DFT results

Compound & Symmetry & System & Theory & Remark & Result \\
\hline
near-interface trivalent silicon (two Si back bonds, one O back bond), HfSiO$_{4}$ on Si(001) & - & 0.6 Å into the Si from interface 2, the lower (001) face of Si against HfSiO4, total charge 0, reaction: Si-H + HF → Si-F + H2 & DFT-r2SCAN & one path at one site in one model; an end point may not be fully relaxed; more than one step, with one saddle converged; HSE06 and r2SCAN have different tops; not checked against measurements & forward barrier 1.40 eV; reverse barrier 2.18 eV \\
aluminum arsenide & F$\bar{4}$3m & lattice Al atom given an initial recoil energy, single 9.09 eV recoil event, 4 As nearest neighbours, 144-atom supercell at 0 K, initial velocity ~3° from [$\bar{1}$$\bar{1}$$\bar{1}$] and 68° from the vector to one of those neighbours, aimed to miss the As atom 4.2 Å ahead by 2.1 Å & r2SCAN molecular dynamics & - & kinetic energy of the struck atom (at 4.11 fs) 8.70 eV; kinetic energy of the struck atom (at 5.53 fs) 8.46 eV; kinetic energy of the struck atom (at 8.45 fs) 7.93 eV; kinetic energy of the struck atom (at 11.46 fs) 7.42 eV; kinetic energy of the struck atom (at 16.17 fs) 6.74 eV; kinetic energy of the struck atom (at 24.56 fs) 5.59 eV \\
α-Ga2O3 & R-3c & Fe on Ga's site, charge +2, 3 unpaired electrons, no free-carrier scattering, 1e20 defects/cm³ & HSE06 (partly with r2SCAN force constants) + T-matrix and Boltzmann transport & the same calculation in r2SCAN missed its lab check on dopants that give free carriers; the defect's scattering is probably a little low; leaves out scattering by the defect's spin or reorientation & lattice thermal conductivity at 300 K (perpendicular to c) 12.9 W/(m K); lattice thermal conductivity at 300 K (along c) 14.2 W/(m K) \\
amorphous In-Ga-Zn-O (In:Ga:Zn = 2:3:1) & - & Ga atom (bonded to 5 O; 2.92 Å from the defect) at an O vacancy holding one H (charge -1; as H on metal; the missing O was bonded to 2 In, 1 Ga and 1 Zn; nearest metals In at 1.7 Å, Zn at 2.2 Å, Ga at 2.3 Å, In at 3.1 Å and Ga at 3.4 Å) & DFT-r2SCAN & not checked against measurements; a learned potential made the glass; it may ionize in a larger cell; metals trap two of the electrons, and in HSE06 such forms are almost never as stable as charge +1; without the cell's charged background, about 0.2 eV higher per unit of positive charge; with the core hole its sign may differ & initial-state Ga 1s binding-energy shift (relative to its element's mean in the defect-free film) 0.20 eV; initial-state Ga 1s binding-energy shift (relative to the same atom without the defect) 0.06 eV \\
C-type yttria & - & Sb replacing Y (SbY), Y site with O coordination number 6 and average bond distance 2.28 Å, supercell moment 1 μB for charge +1, 0 μB for charge 0 & HISS & one charge is never the lowest (negative U) & mass-weighted displacement ΔQ between the charge states (+1/0) 2.83 amu^½ Å; largest displacement of an atom between the charge states (+1/0) 0.34 Å \\
unsupported ($\bar{1}$11) nanosheet comprising 6 cationic layers of m-HfO$_{2}$ (P21/c) & - & clean film with 2 La on the Hf sublattice and 1 O vacancy per cell (A = 44 Å²), La in the center layers & r2SCAN+rVV10 & not checked against measurements & mean change on doping in the bond vectors of cation layer 1 (counted from the surface, mean of both faces) 0.08 Å; mean change on doping in the bond vectors of cation layer 2 (counted from the surface, mean of both faces) 0.12 Å; mean change on doping in the bond vectors of cation layer 3 (counted from the surface, mean of both faces) 0.43 Å \\
α-quartz SiO2 & P3221 & C on O's site next to interstitial K, charge -1 & DFT-r2SCAN & - & Bader charge of O (one atom 1.5 Å from the defect's centre) -1.63 e; Bader charge of Si (one atom 1.6 Å from the defect's centre) 3.08 e; Bader charge of O (mean over 2 atoms 1.9 Å from the defect's centre) -1.62 e; Bader charge of O (one atom 2.5 Å from the defect's centre) -1.59 e; Bader charge of Si (one atom 3.5 Å from the defect's centre) 3.18 e; Bader charge of O (one atom 3.6 Å from the defect's centre) -1.62 e \\
hafnium orthosilicate & I4$_{1}$/amd & Au interstitial defect (Au$_{\mathrm{i}}$) & DD-RSH-CAM & this charge state isn't settled & distance from the Au atom to its nearest neighbour, Si (charge -2) 2.26 Å; distance from the Au atom to its nearest neighbour, Si (charge -3) 2.36 Å; distance from the Au atom to its nearest neighbour, Si (charge -4) 2.36 Å; distance from the Au atom to its nearest neighbour, Si (charge -5) 2.36 Å \\
ZnTe & F-43m & P on Zn's site, charge +1, no free-carrier scattering, 1e20 defects/cm³ & HSE06 (partly with r2SCAN force constants) + T-matrix and Boltzmann transport & the same calculation in r2SCAN missed its lab check on dopants that give free carriers; from a small supercell, whose images affect the defect strongly & lattice thermal conductivity at 300 K (with only the defect's mass change) 17.2 W/(m K) \\
diamond(100)-(2×1), with one H on each dimer atom, after replacing 7.9 H per nm² by F & - & reaction H(surface) + HF(g) → F(surface) + H2(g), 1.01 nm² cell & rev-vdW-DF2//r2SCAN+rVV10 & r2SCAN+rVV10 missed its lab check on metals & mean reaction energy (from zero up to this coverage) 0.71 eV; mean reaction energy (from 4.0 per nm² up to this coverage) 0.77 eV \\
amorphous In-Ga-Zn oxide (In:Ga:Zn = 1:1:4) & - & O atom (bonded to 1 In and 2 Zn; 2.88 Å from the defect) at an O vacancy holding one H (charge -1; as H on metal; the missing O was bonded to 1 Ga and 2 Zn; nearest metals Zn at 1.4 Å, Ga at 1.8 Å, Zn at 2.0 Å, Zn at 3.4 Å and In at 3.6 Å) & HSE06 on r2SCAN geometries & such values missed their lab check; a learned potential made the glass; it may ionize in a larger cell; metals trap two of the electrons, and in HSE06 such forms are almost never as stable as charge +1 & quadrupole coupling C_Q of ¹⁷O 5.12 MHz \\
bare SnO$_{2}$(110) in the rutile structure & - & ordered monolayer of the carboxylic acid C7H6O2 (R-COOH → RCOO* + H*, R = phenyl, H* on a surface anion), packing density 4.66 molecules/nm², 2 per supercell & r2SCAN+rVV10 on rev-vdW-DF2 geometries & this kind of calculation missed its lab check; sensitive to the slab's thickness; such changes were mostly too negative & change in work function on coating (the step in the vacuum level, with no band bending) -1.99 eV \\
reactant complex of the gas-phase silylation WH2Cp2 + Si2Cl6 → WH(SiCl3)Cp2 + SiHCl3 & - & 2S+1 = 1 & ωB97X-D3(BJ) & - & entropy at 298 K and 1 bar relative to the separated reactants -175.0 J/(mol K); total Hirshfeld charge on the first reactant's atoms -0.03 e \\
the reaction SiHCH3* → CH3* + SiH* on Mo/Si-terminated tetragonal MoSi2(110) & - & - & harmonic transition-state theory on optB88-vdW//rev-vdW-DF2 & the same calculation in rev-vdW-DF2 missed its lab check on barriers & log10 of the forward rate constant in s⁻¹ (200 °C) 2.0; log10 of the forward rate constant in s⁻¹ (300 °C) 3.8; log10 of the forward rate constant in s⁻¹ (400 °C) 5.2; log10 of the backward rate constant in s⁻¹ (300 °C, per site at unit coverages) 9.2 \\
a-Ga-Zn-O (cation ratio Ga:Zn = 1:2) & - & O atom (bonded to 2 Ga and 2 Zn at 1.87 to 2.13 Å), quenched sample no. 4, free of defects & r2SCAN with semicore states & such values missed their lab check; a learned potential made the glass & quadrupole coupling C_Q of ¹⁷O -1.42 MHz \\
Ru-Al compound Ru$_{2}$Al$_{3}$ & I4/mmm & Fe diffusing by the vacancy mechanism, substitutional on the Al site, paired with V_Al & PBEsol on r2SCAN geometries & the same calculation in r2SCAN missed its lab check; an upper bound & activation energy of diffusion at a fixed vacancy concentration 0.69 eV \\
gas-phase reaction Hf(CH3O)(MeCp)2(CH3) + B(OH)(OSiH3)2 → Hf(OB(OSiH3)2)(CH3O)(MeCp)2 + CH4 & - & second reactant: a molecular model of boron's hydroxyl; surface modeled: silica & ωB97X-D3(BJ) & - & reaction entropy at 298 K and 1 bar -53.9 J/(mol K); zero-point contribution to the reaction enthalpy -2.3 kJ/mol \\
SiH$_{4}$* + Cl* → SiH$_{3}$* + HCl* on Mo$_{3}$Si(110) (Si termination, precovered with 8.9 Cl per nm²) & - & surface cell area 1.35 nm² & rev-vdW-DF2 & this method missed its lab check on clean surfaces' barriers; the layer rearranges into a higher form than its reference, and a lower one may exist & activation barrier from the separately adsorbed reactants 2.03 eV; reverse activation barrier from the separately adsorbed products 1.58 eV \\
near-interface Ga dangling bond backed by three N, SiO$_{2}$ on the polar faces of GaN & - & 0.7 Å into the GaN from interface 1, the Ga face, (0001), of GaN against SiO2, total charge 0, reaction: among the atoms of Ga-H + HF, a step that breaks Ga-O and F-H and forms Ga-F and H-H & RPBE & one path at one site in one model; the H2 is bound to the site; an end point may not be fully relaxed; the path dips below its end; not checked against measurements & energy of the final state relative to the neutral passivated site alone and HF in the gas -0.23 eV \\
HfO2/SiO2 on Si0.75Ge0.25(001) strained to Si & - & added O atom (bonded to 2 Si at 1.59 to 1.73 Å with an angle of 134°; 1.1 Å into the amorphous SiO2 from the Si0.75Ge0.25/SiO2 interface at the channel's upper face) at a Si dangling bond (backed by one Ge, one O and one Si) with added O (charge -1; 0.3 Å into the amorphous SiO2 from the Si0.75Ge0.25/SiO2 interface at the channel's upper face) in a stack & HSE06 ΔSCF & atoms' shifts narrowly missed their lab check; one small model of the interface; the alloy is an ordered stand-in & core-level O 1s binding-energy shift (relative to the mean line inside the amorphous SiO2 on the channel's upper face without the defect) -2.03 eV \\
hydrogen transfer to the surface (CH$_{3}$* → CH$_{2}$* + H*) on Si-terminated NbSi$_{2}$(10$\bar{1}$2) with an initial Si adatom density of 11.7 nm⁻² & - & surface cell area 1.53 nm² & optB88-vdW//rev-vdW-DF2 & not checked against measurements; the layer has a lower arrangement that the search missed & reaction energy (each species adsorbed separately) -0.05 eV \\
ZrO$_{2}$ in the tetragonal P42/nmc structure with Nd replacing 6.25% of the cations, charge-balanced by vacancies on 1.56% of the O sites & - & Zr$_{30}$Nd$_{2}$O$_{63}$ SQS supercell, one configuration, matched to the polar phase's (001) plane at +2% biaxial strain, own lowest-energy orientation & HSE06 on r2SCAN+rVV10 geometries & the same calculation in r2SCAN+rVV10 missed its lab check; the tetragonal cell is distorted, and is tetragonal only on average & energy relative to the polar Pca21 film -8.1 meV per formula unit \\
2H-MoSe2 & P63/mmc & Au on Mo's site & DFT-HSE06 & a further charge may be stable & highest stable charge 1 e \\
tungsten diselenide & - & lattice Se atom given an initial recoil energy, 2H, 3-fold W-coordinated PKA, 150 atoms, T = 0 K, r2SCAN+rVV10 lattice constants, PKA direction [-0.11 -0.89 1 -0.55] at 104° to a bond, impact parameter 1.2 Å on the Se atom 4.9 Å ahead & r2SCAN molecular dynamics & - & greatest kinetic energy of any other atom (after a recoil of 6.91 eV) 2.0 eV; greatest kinetic energy of any other atom (after a recoil of 8.29 eV) 2.8 eV; greatest kinetic energy of any other atom (after a recoil of 9.95 eV) 2.7 eV; greatest kinetic energy of any other atom (after a recoil of 10.9 eV) 2.5 eV \\